compound  case  theory  remark  result
amorphous Si3N4 functionalized with NH2 (4.3/nm²) and NH (4.3/nm²)  etch step (*N)3Si(NH2) + H2O(g) → (*N)2Si(NH2)(OH) + *NH (H2O breaking the Si-N back bond), initial d(Si-N) = 1.73, 1.73, 1.79, 1.79 Å at the reacting Si, 1.79 Å bond broken, cell area 1.16 nm²  r²SCAN+rVV10  its edge-sharing tetrahedra may be unusually reactive; one patch of a glass that a learned potential made; one site of one small amorphous model; the surface is metastable, as it has a lower form  theoretical gap of the thin slab with its surface states (with the products adsorbed) 3.68 eV
Si(111), with one H on each top Si atom  etch step (*Si)3SiBr + HBr(g) → (*Si)2SiBr2 + *SiH (HBr breaking the Si-Si back bond), 1.15 nm² cell  HSE06-D3(BJ)//r²SCAN+rVV10  its k-points omit Γ, so the gap may be too wide  theoretical gap of the thin slab with its surface states (before the step) 1.85 eV; highest occupied level of the slab (before the step, relative to vacuum) -5.50 eV; lowest unoccupied level of the slab (before the step, relative to vacuum) -3.65 eV
single-silanol-terminated (101) surface of α-cristobalite SiO2 with a hydroxyl density of 4.9 nm⁻²  etch step (*O)3Si(CF3) + H2O(g) → (*O)3Si(OH) + CHF3(g) (H2O replacing CF3), supercell cross-section 1.63 nm²  HSE06-D3(BJ)//r²SCAN+rVV10  -  theoretical gap of the thin slab with its surface states (before the step) 7.87 eV; highest occupied level of the slab (before the step, relative to vacuum) -9.34 eV; lowest unoccupied level of the slab (before the step, relative to vacuum) -1.47 eV; theoretical gap of the thin slab with its surface states (at the transition state) 5.97 eV; theoretical gap of the thin slab with its surface states (after the step, with any gaseous product gone) 7.75 eV; highest occupied level of the slab (after the step, with any gaseous product gone, relative to vacuum) -9.20 eV